First-principles data

GGA-PBEsol predicts that LaMg₆In₂ in P4/mmm (in the unit cell of SrMg₆In₂) has an average nearest-neighbor distance of 3.003 Å and a mean distance between the lanthanum site and the 16 closest atoms of 3.714 Å.
r²SCAN gives SbInSe₂ in R3m (in the unit cell of AlInSe₂) an average nearest-neighbor distance of 2.863 Å and a mean distance between the antimony site and the 6 closest atoms of 2.843 Å.